When the reaction HfCl4 → HfCl3* + Cl* at a full inhibitor layer of 1,2-ethanedithiol (bound by ethanedithiol + OH* → C2H5S2* + H2O; 3.3 per nm²) on OH-terminated amorphous HfO2 (6.7 OH nm⁻²) (1.19 nm² cell, gas at 10 Pa) is calculated with transition-state theory on rev-vdW-DF2//r2SCAN+rVV10 (remark: not checked against measurements; one patch of a glass that a learned potential made; with estimated vibrations), the log10 of the forward rate constant from the adsorbed state (s⁻¹) at 250 °C is 1.7.

When the reaction Ru(tmm)(CO)3 → Ru(tmm)(CO)2* + CO (Ru(tmm)(CO)3 = tricarbonyl(trimethylenemethane)ruthenium) at a full inhibitor layer of (dimethylamino)dimethyl(octyl)silane (bound by SiMe2(nOct)(NMe2) + H* → SiC10H23* + C2H7N; 2.8 per nm²) on OH-terminated amorphous SiO2 (4.1 OH nm⁻²) (1.45 nm² cell, gas at 10 Pa) is calculated with transition-state theory on ωB97M-V//r2SCAN+rVV10 (remark: not checked against measurements; from a constrained structure, not a true saddle; one patch of a glass that a learned potential made; the slab has a lower form; with estimated vibrations), the log10 of the forward rate constant from the adsorbed state (s⁻¹) at 250 °C is -25.0.